First-principles data

## N_O substitutional defect near the SiO$_{2}$/Al$_{0.25}$Ga$_{0.75}$N interface, polar-face model, depth 5.5 Å in a-SiO$_{2}$ from interface 2 with the N face (000-1) of Al$_{0.25}$Ga$_{0.75}$N, site with 2 Si neighbours
HISS results
remark: one site in one model; not converged with the cell's size; the same calculation in HSE06 missed its lab check
+2/+1 CTL relative to the Al$_{0.25}$Ga$_{0.75}$N VBM: 1.67 eV